Calculated properties

PBEsol run on Si-doped antipolar orthorhombic Pbca HfO2 with 6.25% of the cation sites occupied by Si, coherent with the (001) plane of the polar phase at +2% biaxial strain, in its own most stable orientation, one SQS supercell (Hf30Si2O64) (remark: not checked against measurements) finished: E_rel (reference: monoclinic film) = 111.0 meV per formula unit
HSE06 on r2SCAN+rVV10 geometries run on Si-doped antipolar orthorhombic Pbca ZrO2 with 6.25% of the cation sites occupied by Si, coherent with the (001) plane of the polar phase at 0% biaxial strain, in its own most stable orientation, one SQS supercell (Zr30Si2O64) (remark: not checked against measurements) finished: E_rel (reference: monoclinic film) = 76.0 meV per formula unit
LDA run on tetragonal Hf0.5Zr0.5O2:Si (P42/nmc, Si at 6.25% of cations), coherent with the (001) plane of the polar phase at 0% biaxial strain, in its own most stable orientation, one SQS supercell (Hf15Zr15Si2O64) (remark: the same calculation in r2SCAN+rVV10 missed its lab check; the monoclinic phase is strongly distorted; the tetragonal cell is distorted, and is tetragonal only on average) finished: E_rel (reference: monoclinic film) = -8.5 meV per formula unit
r²SCAN run on Al-doped tetragonal (P42/nmc) Hf0.5Zr0.5O2 with Al on 6.25% of cation sites and compensating vacancies on 1.56% of O sites, coherent with the (111) plane of the polar phase at +3% biaxial strain, in its own most stable orientation, one SQS supercell (Hf15Zr15Al2O63) (remark: the same calculation in r2SCAN+rVV10 missed its lab check; the tetragonal cell is distorted, and is tetragonal only on average) finished: E_rel (reference: monoclinic film) = 16.6 meV per formula unit